DFT results

According to DFT (r2SCAN), orthorhombic AgAl (Cmcm, orthorhombic) (remark: doubtful) has a cell length b of 10.45 Å.
At the DFT-PBEsol level, monoclinic AlCl4GaHg2 (Cm, monoclinic) (remark: doubtful) shows a cell length b of 12.56 Å.
According to DFT-PBEsol, KCN (Cc) (at 2 GPa) (remark: doubtful) has a cell length b of 4.470 Å.
According to r2SCAN+D3(BJ), monoclinic C6H5N3OS (P2_1, monoclinic) (remark: doubtful: two programs disagree under rVV10) has a cell length b of 3.721 Å.